DFT (r2SCAN) predicts that alpha-Sm2S3 has a nearest-neighbour bond length d(Sm–S) of 2.79 Å.
DFT (r2SCAN) gives Ba5Ta2O9Cl2 in P63/mmc, no. 194 a nearest-neighbour bond length d(Ta–O) of 1.89 Å, a nearest-neighbour bond length d(Ba–O) of 2.54 Å and a nearest-neighbour bond length d(Ba–Cl) of 3.13 Å.
DFT (r2SCAN) gives Sr2ScO3Cl in P4/nmm, no. 129 a nearest-neighbour bond length d(Sc–O) of 1.97 Å, a nearest-neighbour bond length d(Sr–O) of 2.40 Å and a nearest-neighbour bond length d(Sc–Cl) of 2.98 Å.
r2SCAN+U gives ZnScMo3O8 in Cc, no. 9 a nearest-neighbour bond length d(Mo–O) of 1.95 Å, a nearest-neighbour bond length d(Zn–O) of 1.96 Å and a nearest-neighbour bond length d(Sc–O) of 2.06 Å.